Simulation summary

Q: What does r2SCAN on r2SCAN+rVV10 geometries give for a substrate-free HfO2 film with a thickness of 2 cation layers, cut parallel to the (010) plane of the polar Pca21 crystal (polar axis c, bare) (remark: not checked against measurements)?
A: The E_surf (mean of both faces) is 2.0 J m⁻², the E − E(bulk monoclinic P21/c) is 1667.8 meV per cation, the polymorph energy of the bulk from which the slab was cut, measured from the monoclinic (P21/c) bulk is 61.7 meV per cation and the magnitude of the vacuum potential step across the slab is 0.01 eV.